Calculated properties

the gas-phase dissociative ionization e⁻ + Os(OH) → Os + OH⁺ + 2 e⁻ by CCSD(T)//ωB97X-D3(BJ) (remark: not checked against measurements; includes a large, rough spin-orbit shift) → thermochemical threshold at 0 K 16.44 eV
bare Mo(110), reaction Mo(C6H6)2 → C12H11Mo* + H* (by C-H scission) at a full inhibitor layer of acetylacetone (enol) (bound by Hacac → C5H7O2* + ½ H2; 3.3 per nm²), 1.54 nm² cell by optB88-vdW//r²SCAN+rVV10 (remark: not checked against measurements; a spectator ligand has slipped on or left its metal) → activation energy Ea referenced to the adsorbed state 3.24 eV
amorphous SiOCN with 11 at.% H (Si40O40N18C10H14 model), one Ne atom, at one cell's bottleneck, in a ring of 9 Si, 1 C, 3 N and 5 O atoms, centred 2.07 Å from the nearest atom of the undisturbed glass, closest contact Ne to H 2.28 Å, at the transition state by r²SCAN+rVV10 (remark: the glass is a bond-switching model) → Ne Bader charge -0.04 e, maximum host-atom displacement 0.95 angstrom, deformation energy of the glass 0.19 eV
missing O atom at the (010) 180° domain wall of ferroelectric orthorhombic HfO2 (space group Pca2₁), opposite tetragonal distortion in the two domains, polar layers in registry, Pbca at the wall, q = +1, defect at (0.25, 0.25, 0.25) in the paraelectric parent cell, 4-fold O site, areal defect density 1/(53 Å²) by r²SCAN on r²SCAN+rVV10 geometries (remark: not checked against measurements; uncorrected for its images' field, which can attract the wall) → defect binding energy at the domain wall, where positive values favor binding -0.003 eV, energy difference between the two domains (absolute value) 0.001 eV
a-InGaZnO (In:Ga:Zn = 3:1:1), O atom (bonded to 2 In, 1 Ga and 1 Zn; 2.79 Å from the defect) at an O vacancy holding one H (charge -1; as H on metal; the missing O was bonded to 2 In and 1 Zn; nearest metals In at 1.6 Å, In at 2.1 Å, In at 2.2 Å, Zn at 2.6 Å and Zn at 3.1 Å) by r2SCAN (remark: such values missed their lab check; a learned potential made the glass; it may ionize in a larger cell; metals trap two of the electrons, and in HSE06 such forms are almost never as stable as charge +1) → electric quadrupole coupling constant C_Q of the O-17 nucleus -2.16 MHz, η (EFG) 0.53
gas-phase reaction HN(CH3)2 + SiH(NH2)3 → H2 + Si(NH2)3(N(CH3)2), second reactant: a molecular model of a hydride on nitride; surface modeled: silicon nitride by transition-state theory with Eckart tunneling on r²SCAN-D4//ωB97X-D3(BJ) (remark: not checked against measurements) → log10 k_HPL at 100 °C (k in cm³/molecule/s) -28.7, log10 k_HPL at 200 °C (k in cm³/molecule/s) -26.0, log10 k_HPL at 300 °C (k in cm³/molecule/s) -24.2, log10 k_HPL at 400 °C (k in cm³/molecule/s) -22.9
atomic B adsorbed on Si-terminated C54-TiSi2(111) by rev-vdW-DF2 (remark: the surface itself rearranges) → sum of net atomic Bader charges over the adsorbate -2.04 e, ΔWF on adsorption, 1.36 nm² per adsorbate 0.09 eV, wavenumber of the stiffest harmonic adsorbate mode 756 cm^-1
the reaction SiH(CH3)2* → SiHCH3* + CH3* on Ni(111) by rev-vdW-DF2 → transition-state C–Si bond length for the bond being broken 2.39 angstrom, modulus of the imaginary harmonic frequency of the transition structure on a rigid slab 155 cm^-1, Q_ads^TS (Bader, net) 0.33 e, ZPE difference between transition state and initial state -0.03 eV